Calculated properties

MgZr5Cu2 (P4/mmm) by r2SCAN => total magnetic moment per atom 0.13 Bohr magnetons per atom
LiFeO(PO4) (Cmme) by r2SCAN+U (remark: the magnetic order is undecided) => total magnetic moment per atom 0.50 Bohr magnetons per atom
CrMnSb (P42/mmc) by r2SCAN => total magnetic moment per atom 0.00 Bohr magnetons per atom
CaPdTe (P63mc) by PBE => total magnetic moment per atom 0.00 Bohr magnetons per atom
Li2V4O9 (P4/n) by r2SCAN+U+rVV10 => total magnetic moment per atom 0.00 Bohr magnetons per atom
Cu3Fe2O8 (R3m) by r2SCAN => total magnetic moment per atom 0.23 Bohr magnetons per atom
sodium orthosilicate (Na4SiO4) (C2/c) by r2SCAN => total magnetic moment per atom 0.00 Bohr magnetons per atom
K3AlH6 (I4/mmm) by r2SCAN => total magnetic moment per atom 0.00 Bohr magnetons per atom
Fe3NiP4 (Pmc21) by r2SCAN => total magnetic moment per atom 0.00 Bohr magnetons per atom
MnPdBi (F-43m) by r2SCAN+rVV10 => total magnetic moment per atom 1.43 Bohr magnetons per atom
Ti2Al5Si (P-4m2) by PBE => total magnetic moment per atom 0.00 Bohr magnetons per atom
fcc terbium trihydride by PBE (remark: 4f moments left out) => total magnetic moment per atom 0.00 Bohr magnetons per atom